Computed values

We ran r²SCAN on HSE06 geometries on F on O's site next to Mg on Si's site in α-quartz SiO2 (space group P3221) (charge 0, spin 1/2, about C1 symmetry, nucleus: Mg with 3 O at 1.82 to 1.99 Å and 1 F at 1.95 Å, part of the defect, 1.99 Å from the atom with the most spin) (remark: HSE06, which gave the structure, may spread the hole too far) and found that its magnesium-25 quadrupole coupling constant eQV_zz/h is -22.9 MHz and its spin-up minus spin-down electron count in the atom's Voronoi cell is -0.008 electrons.
We ran r²SCAN-D4/SMD//B3LYP-D4 on the aqueous cleavage of the Si-O bond of SiF3-OSi(OH)2F (a cluster model of SiO2) by acid hydrolysis with H3O⁺ (3 further explicit waters, etchant at 1 mol/L, associative path) (remark: this method missed its lab check; probably too high, as the hydronium must stay beside the bond) and found that its Δ‡G at 25 °C (greatest increase from the reactants or any preceding local minimum) is 62.3 kJ mol⁻¹ and its log10 of the Eyring rate constant per bond (s⁻¹) at 25 °C and 1 M etchant is 1.9.
We ran PBEsol on r²SCAN+rVV10 geometries on a shorted capacitor of tetragonal (P4mm) BaTiO3 (001) between Pt(001) electrodes (25 cation planes thick, ending in TiO2, fcc Pt strained to fit the film, abrupt single-domain model) (remark: the same calculation in HSE06 missed its lab check; carriers spilled into the film in r2SCAN+rVV10, so barriers and fields reflect a pinned band edge, not the interface) and found that its Schottky barrier for electrons Φ_Bn (P away from the contact) is 0.26 eV, its n-type SBH (polarization into the interface) is -0.24 eV, its p-type Schottky barrier with polarisation pointing away from the interface is 1.56 eV and its p-type SBH (polarization into the interface) is 2.06 eV.
We ran r²SCAN on r²SCAN+rVV10 geometries on a Si atom (bonded to N and 3 C) of intact adsorbed trimethyl(pyrrolidino)silane on OH-terminated amorphous HfO2 (6.7 OH nm⁻²) (coverage 0.84 per nm²) (remark: one small patch, and a learned potential made the glass) and found that its initial-state Bader charge of Si (no core hole) is 2.84 e, its final-state Bader charge of Si, including the core-hole charge is 2.07 e and its increase in the adsorbate's Bader electron population with the core hole (an overestimate of the charge transfer) is 0.09.
When a Br atom (bonded to H, and to 2 Mo of the surface) of intact adsorbed HBr on Mo(110) (clean surface) (coverage 0.89 per nm²) is calculated with RPBE ΔSCF on r²SCAN+rVV10 geometries (remark: at best metastable, as a reacted form is lower), the Br 3d5/2 BE (vs. E_F, one-point calibration to experiment) is 70.97 eV.
When an O atom (bonded to 2 In and 1 Zn; to 3 In and 1 Zn without the defect; 3.63 Å from the defect) at an O vacancy (charge +2; the missing O was bonded to 1 In and 2 Zn; nearest metals In at 2.4 Å, Zn at 2.4 Å, Zn at 2.7 Å, In at 3.6 Å and In at 3.7 Å) in amorphous indium zinc oxide with an atomic In:Zn ratio of 5:1 is calculated with r²SCAN (remark: not checked against measurements; a learned potential made the glass; without the cell's charged background, about 0.2 eV higher per unit of positive charge; with the core hole its sign may differ), the initial-state O 1s core-level shift (CLS) from the mean O binding energy in the defect-free film is -0.27 eV and the O 1s BE shift (initial state only, same atom, defective minus pristine) is -0.44 eV.
When the reaction SiH2(g) → SiH2* (addition to dangling bonds; the Si atom bridges the two sites) at the two atoms of one dimer (bare Ge and bare Ge) on otherwise Cl-covered Ge(001)-2×1 (2.56 nm² cell) is calculated with r²SCAN+rVV10 (remark: a structure isn't fully relaxed), the zero-point energy correction to the reaction energy from the separated reactants to the product is 0.16 eV.
We ran B2GP-PLYP-D3(BJ)//ωB97X-D3(BJ) on gaseous ZrMe2 (name: dimethylzirconium) (remark: not checked against measurements; a ground state's spin is unsure) and found that its vertical IE is 6.30 eV and its adiabatic ionization energy (AIE) is 6.12 eV.